| formula | system | functional | remark | result |
|---|---|---|---|---|
| O vacancy close to the interface of a HfO2/SiO2 gate stack on Si0.75Ge0.25(001) biaxially strained to match Si | depth 2.5 Å into a-SiO2 above interface 1, the upper Si0.75Ge0.25(001) face, bonded to 2 Si | TASK | one site in one model; one charge is only metastable; the same calculation in HSE06 missed its lab check | +2/+1 trap level above the Si0.75Ge0.25 valence band edge -0.55 eV; +2/0 trap level above the Si0.75Ge0.25 valence band edge -1.78 eV; +1/0 trap level above the Si0.75Ge0.25 valence band edge -3.01 eV |
| vacant Ge site near the interface between a SiO2 layer and the underlying Si0.75Ge0.25(110) held at the in-plane lattice constant of Si | Si0.75Ge0.25 side of interface 1, d = 2.9 Å, NN = 1 Ge + 3 Si | r²SCAN | one site in one model; one charge is only metastable; the same calculation in HSE06 missed its lab check | -1/-2 trap level above the Si0.75Ge0.25 valence band edge 0.56 eV |
| B on Si's site with added H near the interface of pseudomorphic Si0.75Ge0.25 on Si(001) | Si0.75Ge0.25 side of interface 1, d = 0.7 Å | HSE06 | one site in one model; one charge is only metastable; the passivant doesn't stay bonded at the defect; this method missed its lab check | 0/-1 trap level above the Si0.75Ge0.25 valence band edge 1.72 eV; 0/-2 trap level above the Si0.75Ge0.25 valence band edge 1.09 eV |